DFT results

Crystal, Space group, Method, "RMS atomic displacement (Ba, a axis, 298 K) [Å]", "Ba rms displacement from equilibrium along b, ⟨u_b²⟩^(1/2), at 298 K [Å]", rms thermal displacement of Ba atoms parallel to c at 298 K [Å], "RMS atomic displacement (Ti, a axis, 298 K) [Å]", "Ti rms displacement from equilibrium along b, ⟨u_b²⟩^(1/2), at 298 K [Å]", rms thermal displacement of Ti atoms parallel to c at 298 K [Å]
barium titanium selenide Ba2TiSe4, "P21/m, No. 11", r2SCAN+rVV10, 0.124, 0.134, 0.107, 0.107, 0.107, 0.102